Computed values

Formula & Space group & System & Theory & Remark & Result \\
\hline
C$_2$H$_3$O$_2$ monoanion in an aqueous medium & - & singlet; ligand, in any protonation state: acetate & ωB97M-V/SMD//B3LYP-D4 with no outer waters & - & HOMO energy -9.431 eV; LUMO energy (may be a diffuse state) 1.207 eV; continuum solvation energy -301.2 kJ/mol; dipole moment (about the center of mass) 5.56 D \\
AlH adsorbed on the Al/Ir termination of IrAl(110) & - & - & rev-vdW-DF2 & some starts fell apart, so it may be short-lived & net Bader charge on the adsorbate 1.21 e; work function change on adsorption (one adsorbate per 1.02 nm²) -0.06 eV; highest harmonic wavenumber of the adsorbate 1874 cm-1 \\
gaseous ScS⁺ & - & singlet, cation of: scandium monosulfide & ωB97X-D3(BJ) & - & Hirshfeld charge on the Sc atom 1.23 e; Hirshfeld charge on the S atom -0.23 e \\
the gas-phase dissociative ionization e⁻ + GaMe(NH3) → GaMe⁺ + NH3 + 2 e⁻ & - & - & ωB97M-V//ωB97X-D3(BJ) & not checked against measurements & thermochemical threshold energy at 0 K 8.11 eV \\
SiGe (F-43m) with Tl on 3.12% of the Ge sites (7.3×10²⁰ cm⁻³) & - & ordered alloy, periodic array of neutral dopants, at the undoped r2SCAN lattice, no spin-orbit coupling & HSE06 on r2SCAN geometries & not checked against measurements & shift on doping of the lowest level into which the valence band edge splits -0.786 eV; spectral weight of the lowest level into which the valence band edge splits 11 %; shift on doping of the second-lowest level into which the valence band edge splits 0.211 eV; spectral weight of the second-lowest level into which the valence band edge splits 87 % \\
corundum (Al$_2$O$_3$) & - & P atom occupying an Al lattice site, charge-state-specific ground-state geometry & HSE06 hybrid DFT & not checked against measurements & lowest principal value of the elastic dipole (positive if it expands the crystal) (charge 0) 8.1 eV; middle principal value of the elastic dipole (positive if it expands the crystal) (charge 0) 8.1 eV; highest principal value of the elastic dipole (positive if it expands the crystal) (charge 0) 18.5 eV \\
the gas-phase dissociation Zn(NHMe)2 → Zn(NHMe) + NHMe & - & - & PBE0-D3(BJ)//ωB97X-D3(BJ) & not checked against measurements & bond dissociation energy at 0 K 3.10 eV \\
zinc-blende AlP & #216 & O atom occupying a P lattice site, 1E20 defects/cm3 of charge +1, O relaxes away from the ideal site, phonon scattering by carriers not included & HSE06 (partly with r2SCAN force constants) + T-matrix and Boltzmann transport & the same calculation in r2SCAN missed its lab check on dopants that give free carriers; the defect's scattering is probably a little low & mean phonon-defect scattering rate from the force-constant change alone (1 THz) 0.16 ns⁻¹; mean phonon-defect scattering rate from the force-constant change alone (1.5 THz) 1.0 ns⁻¹; mean phonon-defect scattering rate from the force-constant change alone (2 THz) 4.7 ns⁻¹; mean phonon-defect scattering rate from the force-constant change alone (3 THz) 68 ns⁻¹; mean phonon-defect scattering rate from the force-constant change alone (4 THz) 82 ns⁻¹; mean phonon-defect scattering rate from the force-constant change alone (6 THz) 120 ns⁻¹ \\